DFT results

| Crystal | Case | Method | Remark | Result |
|---|---|---|---|---|
| (101)-oriented alpha-cristobalite SiO2 with a silanol number of 4.9 OH/nm2 (all single silanols) | reaction OH* + phenol → OPh* + H2O (surface group's replacement), computational cell spanning 1.63 nm^2 | r2SCAN+rVV10 | - | vacuum-aligned highest occupied eigenvalue of the initial slab -8.31 eV; slab LUMO energy relative to vacuum before the reaction step -1.59 eV; μ_z(TS) − μ_z(initial surface) per cell with z pointing out of the surface 0.32 e Å; transition-state Hirshfeld charge of the reacting silicon atom 0.57 e |
| hydroxylated α-Al2O3(0001), with 15.3 bridging OH per nm² | reaction O-H* + O-Al(iBu)2* → (O)2Al(iBu)* + isobutane (later ligand exchange; following O-H* + Al(iBu)3 → O-Al(iBu)2* + isobutane; the grafted Al is bonded to one O and one OH of the surface), computational cell spanning 1.37 nm^2 | r2SCAN+rVV10 | - | vacuum-aligned highest occupied eigenvalue of the initial slab -5.14 eV; slab LUMO energy relative to vacuum before the reaction step -1.17 eV; μ_z(TS) − μ_z(initial surface) per cell with z pointing out of the surface 0.40 e Å |
| fluorinated rutile GeO2(110), with 5.6 terminal F and 5.6 bridging F per nm² | etch step *GeF2 + *O + HF(g) + H2O(g) → *GeF2-F + *O-H + H2O(g) (HF splitting its H-F bond over GeF2 and O, with H2O as the proton's relay), at a site with one Ge that starts bonded to O at 1.84, O at 1.84, O at 1.86, O at 1.86, F at 1.92 and F at 1.92 Å, 1.07 nm² cell | r2SCAN+rVV10 | sensitive to the slab's thickness | pre-reaction highest occupied energy level of the slab with respect to vacuum -9.76 eV; lowest unoccupied level of the slab relative to the vacuum level before reaction -7.01 eV |
| (100)-oriented Si0.5Ge0.5 with every surface dimer passivated as Si–OH and Ge–H, on alternate sides of the dimer row | etch step (*Ge)(*GeH)(*Si)Si(OH) + HBr(g) → (*Ge)(*Si)SiBr(OH) + *GeH2 (HBr breaking the Si-Ge dimer bond), Si site, nearest neighbors before the step: O 1.66 Å, Si 2.36 Å, Ge 2.40 Å, Ge 2.46 Å, bond broken: 2.46 Å, cell area: 1.22 nm² | r2SCAN+rVV10 | its k-points omit Γ, so the gap may be too wide; one random arrangement of the alloy | pre-reaction highest occupied energy level of the slab with respect to vacuum -4.73 eV; lowest unoccupied level of the slab relative to the vacuum level before reaction -3.24 eV; position of the slab's highest occupied electronic level after the step and loss of any gaseous product (vacuum level set to zero) -4.84 eV; E_LUMO − E_vac of the slab (after the step, any gaseous product desorbed) -3.28 eV |